Calculations on Hf2PtS6 [P-3m1] with r²SCAN+rVV10 yield a hole mass (harmonic mean over directions) of 0.959 m_e.